Computed values

Sr2MgNbO6 (strontium magnesium niobium oxide) (C2/m), +3% biaxial strain in the (001) plane, other dimensions held
functional: PET-OMat-S (machine-learned potential)
energy relative to the unstrained cell: 18.74 meV/atom
mean in-plane stress, positive in tension: 7.043 GPa

CuMn2O4 (copper manganese oxide) (Fd-3m), spins parallel
functional: PBEsol
net moment: 0.71 μB/atom

Ir8Ni3 intermetallic (C2/m), +0.75% uniaxial strain along [001]
functional: r2SCAN
longest distance from Ni to its first shell of neighbours: 2.711 Å
mean transverse strain: -0.249 %

MnAs2O6 (P-31m)
functional: r2SCAN
remark: doubtful
energy of formation: -1.58 eV/atom

LuHfNi2Ga4 intermetallic (Amm2)
functional: r2SCAN
energy of formation: -0.64 eV/atom

ordered Cd0.6Hg0.4Se0.8Te0.2 (R3m)
functional: HSE06
calculated band gap: 0.29 eV

ordered In0.125Ga0.625Al0.25P0.25As0.75 (Fmm2), -4.5% biaxial strain in the (001) plane, other dimensions held
functional: GLLB-SC
calculated smallest direct gap: 1.968 eV

Sr2SiO4 (I4/mmm)
functional: r2SCAN
calculated band gap: 4.68 eV

Y3Ni2Au3 intermetallic (P-62m)
functional: PBEsol+DMFT
largest lasting moment of a d shell in the paramagnet: 0.023 μB
largest instantaneous moment of a d shell: 0.975 μB
mass enhancement of the quasiparticles: 1.067

LuCoAl4 (Cmcm)
functional: PBEsol
volume: 16.3 Å³/atom

Hf2SnV2Te10 (hafnium tin vanadium telluride) (P-3m1)
functional: PBEsol
net moment: 0.18 μB/atom

Nb3B4 (niobium boride) (Immm), +2% biaxial strain in the (100) plane, other dimensions held
functional: HSE06
density of states within about 0.2 eV of the Fermi level: 0.270 states/eV per atom
energy relative to the unstrained cell: 17.97 meV/atom
mean in-plane stress, positive in tension: 13.22 GPa

HfRhPdZn intermetallic (I-4m2)
functional: PET-OMat-S (machine-learned potential)
energy of formation: -0.76 eV/atom

Ge2Si7C (R3m)
functional: PET-OMat-S (machine-learned potential)
energy of formation: 0.20 eV/atom

WBO4 (I-4)
functional: BLYP
volume: 17.4 Å³/atom

BeCd2Te2Se (Cm)
functional: PBEsol
mean distance from the Cd site to its 4 nearest neighbours: 2.710 Å

Y2BiN2 (yttrium bismuth nitride) (I4/mmm)
functional: HSE06
calculated band gap: 0.00 eV

MnFeSe2 (manganese iron selenide) (P-4m2), +3% uniaxial strain along [001], other dimensions held
functional: TM
net moment: 0.92 μB/atom

RhGa2 intermetallic (Fm-3m)
functional: RPA@r2SCAN
energy of formation: -0.44 eV/atom

La2Pt8NiPd intermetallic (P63/mmc)
functional: PBEsol
bulk modulus: 195 GPa

PbSi4C5 (Cm)
functional: PET-OMat-S (machine-learned potential)
shear modulus (Hill average): 149.2 GPa
Young's modulus (Hill average): 349.3 GPa
Poisson's ratio (Hill average): 0.170
longitudinal speed of sound in a polycrystal: 8.382 km/s
transverse speed of sound in a polycrystal: 5.283 km/s
elastic Debye temperature: 760.6 K

Ir2Co3PtAl2 intermetallic (Pmmm), +0.5% biaxial strain in the (001) plane
functional: PET-OMat-S (machine-learned potential)
volume: 13.1 Å³/atom

Ga2Al2B3As7 (R3m)
functional: r2SCAN
density: 4.721 g/cm³
mean distance to the nearest neighbour: 2.231 Å
lattice constant a: 3.745 Å
lattice constant c: 65.17 Å
mean distance from the As site to its first shell of neighbours: 2.302 Å

Y2Ni2Zn intermetallic (Immm), +2.25% shear strain between [100] and [010]
functional: r2SCAN
calculated band gap: 0.00 eV